Computed values

[optPBE-vdW] InGa5As3Sb3 [Pm], Cd-for-Ga substitution (Cd_Ga) (site 5 of 5), 1 of 10 replaced: calculated energy of the lowest unoccupied state relative to the highest occupied state = 0.000 eV
[HSE06 hybrid DFT] ScAuGa [P-62m]: density of states within about 0.4 eV of the Fermi energy = 0.207 states/eV per atom, G_Hill = 66.74 GPa, VRH Young's modulus = 167.4 GPa, C11 = 211.0 GPa, C12 = 67.13 GPa, C13 = 82.27 GPa
[rVV10] La2SnI2 [R-3m], Sr-for-La substitution (Sr_La), 1 of 14 replaced: substitution energy E_sub = 0.34 eV
[DFT (PBEsol)] BaAg2Sb2 [P4/nmm]: heat of formation = -0.53 eV per atom
[r²SCAN+D4] Mg2CdZn5O8 [P3m1], neutral Cd vacancy, 64-atom cell (remark: doubtful: the moment doesn't fit the electron count, so bands are partly filled on this k-mesh): cell spin magnetic moment = 1.707 Bohr magnetons, maximum local spin moment = 0.755 Bohr magnetons
[r²SCAN+SOC] NbV2 [P63/mmc]: density of states within about 0.4 eV of the Fermi energy = 1.006 states/eV per atom
[r2SCAN meta-GGA] InGaWO6 [P-421m], Hg-for-Ga substitution (Hg_Ga), 1 of 4 replaced: calculated max. energy gap near E_F = 1.573 eV, calculated energy of the lowest unoccupied state relative to the highest occupied state = 0.000 eV
[vdW-DF3-opt1] MgB [R-3m], (11-20) surface, 7.8 Å film: density of states within about 0.2 eV of the Fermi energy = 0.290 states/eV per atom